First-principles data

compound  case  theory  remark  result
bare Ru(0001)  surface Ru atom (bonded to 9 Ru, and to Cl of the adsorbate; level with the adsorbate-free surface's top heavy atom; one of 7 alike) beside the adsorbed product of the step TiCl4 → TiCl3* + Cl*, coverage 0.99 per nm²  r2SCAN ΔSCF on r2SCAN+rVV10 geometries  its lab check passed, but had no case like this; the product may have lower forms  Fermi-referenced Ru 3d5/2 XPS binding energy calibrated to a single measured peak 279.68 eV; ΔE_B(Ru 3d5/2) relative to the substrate line -0.32 eV; initial-state component of the Ru 3d5/2 binding energy shift with respect to the substrate line -0.25 eV; final-state contribution to the Ru 3d5/2 core-level shift relative to the substrate peak -0.07 eV
clean (110) surface of RuAl  Ru atom (bonded to 10 C) of intact adsorbed RuCp2, at a coverage of 1.00/nm²  r2SCAN ΔSCF on r2SCAN+rVV10 geometries  its lab check passed, but had no case like this; its calibration, in a metal, may not carry over; at best metastable, as a reacted form is lower; a charge-transfer final state, so the main line may lie higher; less sure for a transition metal in a compound  Fermi-referenced Ru 3d5/2 XPS binding energy calibrated to a single measured peak 280.48 eV